- MgH4ZnO4 (P2/m), -2.4% biaxial strain in the (100) plane: PBE+D3(BJ) static dielectric constant 9